At the HSE06 level, Sc₂VPO₈ (space group #119) shows a cell parameter a of 6.710 Å, a cell parameter along the c axis of 5.939 Å, a density of 3.724 g/cm³, a mean nearest-neighbour (NN) spacing of 1.705 Å, a smallest first-neighbour distance of vanadium of 1.688 Å and a first-shell V bond distance (max.) of 1.688 Å.
At the PET-OMat-S+D3(BJ) (machine-learned potential) level, RuBi4Br2 (space group I4/m) (+2% biaxial strain in the (110) plane) (remark: doubtful: the cells may differ in a second way, such as a distortion that only some of them made, so their differences needn't come from the stated change) shows an atomic volume of 30 A^3/atom.
In experiments on unstrained VPt3 (phase not stated), the ordered moment is 1 μB (for V, 1.7 K, atomically ordered). At the PBEsol level, TiAl3-type VPt₃ (under biaxial strain of +2.4% in the (001) plane) shows a density of states within about 0.2 eV of the Fermi energy of 0.962 states/eV per atom, a ⟨v_F⟩ of 2.801 10⁵ m/s, a spin polarisation of the electronic states near the Fermi level of 20.18 %, a largest atomic spin magnetic moment of 0.304 μB, an E(ε) − E(0) of 16.75 meV per atom and a direction-averaged in-plane stress σ_ip (positive for tension) of 7.729 GPa.
According to r2SCAN, In₂Ga₅As₅Sb₂ (space group #160) (at 2 gigapascals) has a cell parameter a of 4.151 Å, a cell parameter along the c axis of 71.30 Å, a density of 5.601 g/cm³, a mean nearest-neighbour (NN) spacing of 2.490 Å, a smallest first-neighbour distance of gallium of 2.427 Å and a first-shell Ga bond distance (max.) of 2.612 Å.
According to PET-MAD-S 1.6 (machine-learned potential), Ca₂Ir₃As₄ (space group #99) (-1.5% uniaxial strain parallel to [001]) has an atomic volume of 19 A^3/atom.
At the r2SCAN level, MgTa₄InC₂ (space group #187) (cell parameters taken from MgZr₄InC₂) shows a mean nearest-neighbour (NN) spacing of 2.487 Å and a mean Ta-site bond distance (CN = 3) of 2.224 Å.
At the MS1 level, TiCoGe (space group #189) (at 2.5 gigapascals) shows a density of states within about 0.2 eV of the Fermi energy of 0.511 states/eV per atom, a spin polarisation of the electronic states near the Fermi level of -3.27 % and a largest atomic spin magnetic moment of 0.939 μB.
According to SevenNet-l3i5 (machine-learned potential), Mn3Mg3Se2Te4 (space group Cm) has an E_form of -0.6 eV per atom.
At the rMS-RPBEl level, K₂SI₃Br₃ (space group #42) (under biaxial strain of +1.6% in the (001) plane) (remark: doubtful) shows a hole conductivity effective mass (directional harmonic mean) of 0.899 m0.
At the r2SCAN level, RbCd₄Bi₃ (space group #123) shows an E_form of -0.2 eV per atom.
According to PBEsol, PtCo2Ge2 (space group P4/mbm) has an atomic volume of 13 A^3/atom.
At the HSE06 level, LaAlTeSe (space group #6) (-0.75% uniaxial strain parallel to [010]) shows a cell parameter a of 4.383 Å, a unit-cell edge length b of 12.80 Å, a cell parameter along the c axis of 6.137 Å, a density of 5.734 g/cm³, a mean nearest-neighbour (NN) spacing of 2.728 Å and a smallest first-neighbour distance of selenium of 2.473 Å.
According to LDA, Zr₂IrNiGe₄ (space group #6) has a density of states within about 0.2 eV of the Fermi energy of 0.364 states/eV per atom.
According to HSE06, Pb₂Bi₂S₇ (space group #74) (remark: doubtful) has a density of states within about 0.4 eV of the Fermi energy of 0.194 states/eV per atom.
At the B3LYP level, C₆H₈O₂ (space group #15) (at 4 gigapascals) shows a computed energy band gap of 3.6 eV.
At the PBEsol level, Na₃CaYS₄ (space group #215) (cell parameters taken from Na₃CaYSe₄) shows a lowest Γ-point phonon frequency excluding acoustic modes (imaginary reported as negative) of 86.51 cm⁻¹, an orientationally averaged electronic relative permittivity ε_r,∞ of 3.915, an orientationally averaged refractive index in the long-wavelength limit of 1.979 and a birefringence (n_e − n_o) of 0.000.
According to HSE06, GeAl₂S₄ (space group #12) has a computed lowest direct band-gap energy E_dir of 2.068 eV.
According to r2SCAN+D3(BJ), C₉H₃F₂NO₂S (space group #15) has a density of 1.812 g/cm³, a mean nearest-neighbour (NN) spacing of 1.275 Å, a cell parameter a of 17.61 Å, a unit-cell edge length b of 5.684 Å, a cell parameter along the c axis of 17.73 Å and an angle between the a and c axes of the conventional cell of 110.2 °.
At the PBEsol+D3(BJ) level, Ba₂Mg₄PbSn₃ (space group #115) shows a density of states within about 0.2 eV of the Fermi energy of 0.221 states/eV per atom.
At the LDA level, Ca2HgO3 (space group Immm) shows an elastic Debye temperature θ_D of 344.6 K.
At the HSE06 level, Hf₂SnSe₆ (space group #12) (sheared by +5.4% between the [010] and [100] axes) shows a computed lowest direct band-gap energy E_dir of 1.379 eV.
According to r2SCAN, MgHf₂O₅ (space group #63) has an atomic volume of 13 A^3/atom.
According to rMS-RPBEl, LiPd₂In (space group #225) has an E_form of -0.6 eV per atom.
According to HSE06, FePdSe₄ (space group #12) (parallel spin alignment) has a magnetic moment of 0.4 μB/atom.